Cs3AuCl2 in I4/mmm, no. 139; PBEsol; elastic stiffness constant C13: 3.92 GPa; elastic stiffness constant C33: 31.27 GPa; elastic stiffness constant C44: 3.27 GPa; Hill-averaged Poisson ratio: 0.301; longitudinal acoustic velocity (polycrystalline average): 2.188 km s⁻¹; isotropic aggregate V_S: 1.167 km s⁻¹
Cs2HgSnTe4 in I-42m, no. 121; PBEsol; m_e*: 0.29 m0
Sr2Au2NiO2Se2 in I4/mmm; PBEsol (remark: without LO-TO splitting); highest Γ-point phonon frequency: 419 cm-1
MgAgGaTe3 in Cm; HSE06; m_e*: 0.14 m0